{"formula": "In4Sn", "sg": "C2/m", "xc": "r2SCAN", "density of states at the Fermi level [per eV per atom]": 0.43}
{"formula": "Ba4Ga5", "sg": "P63/mmc", "xc": "r2SCAN", "density of states at the Fermi level [per eV per atom]": 0.49}
{"formula": "Cu5MgSc4", "sg": "P4/mmm", "xc": "r2SCAN", "average Bader volume of Sc [Å^3]": 11.5, "average Bader volume of Mg [Å^3]": 6.3, "average Bader volume of Cu [Å^3]": 22.9}
{"formula": "TiNb10", "sg": "C2/m", "xc": "r2SCAN", "worst-axis ρ0λ [×10⁻¹⁶ Ω m²]": 7.39}
{"formula": "AlGaMo", "sg": "P1", "xc": "r2SCAN", "plasma frequency ωp [eV]": 1.74, "root-mean-square Fermi velocity [×10⁵ m/s]": 2.64, "ρ·λ [×10⁻¹⁶ Ω m²]": 45.5, "smallest intraband plasma frequency [eV]": 1.55, "plasma frequency along the direction where it is highest [eV]": 1.94, "resistivity–mean free path product along the best axis [×10⁻¹⁶ Ω m²]": 35.8}
{"formula": "Hf3Ni2Si4", "sg": "C2/m", "xc": "r2SCAN", "L* (CIELAB colour)": 76, "a*": 0.00, "CIELAB b*": 3, "C* (CIELAB color)": 3}
{"formula": "FrHgLaS3", "sg": "Cmcm", "xc": "r2SCAN+rVV10", "mean Bader effective charge QB of Fr [e]": 0.84, "mean Bader effective charge QB of La [e]": 1.92, "mean Bader effective charge QB of Hg [e]": 0.39, "mean Bader effective charge QB of S [e]": -1.05}
{"formula": "CuGa4", "sg": "Cmcm", "xc": "r2SCAN", "K0 [GPa]": 75}